Simulation summary

Crystal; Space group; System; Theory; Remark; Result
tetragonal WSi2; I4/mmm; C11b structure, in shear on (001) along [100], other stresses relaxed; RPBE; "not checked against measurements; in r2SCAN an instability sets in before the peak"; engineering shear strain at the peak stress 25.4 %
the gas-phase reaction NbMe5 → NbMe4 + Me; -; -; ωB97M(2)//PBE0-D3(BJ); not checked against measurements; bond dissociation enthalpy at 298 K 198.4 kJ/mol